Simulation summary

compound, space group, case, functional, remark, "activation energy for vacancy-mediated diffusion at equilibrium, referenced to the most stable site [eV]"
cubic W, Pm3̄n, Pt solute, r2SCAN, this method missed its lab check on differences between solutes, 6.99
Os, P63/mmc, dissolved Hf, optB86b-vdW on r²SCAN geometries, the same calculation in r2SCAN missed its lab check on differences between solutes, 5.98
cubic Au, Fm3̄m, Sc solute, PBEsol on r²SCAN geometries, the same calculation in r2SCAN missed its lab check on differences between solutes, 1.61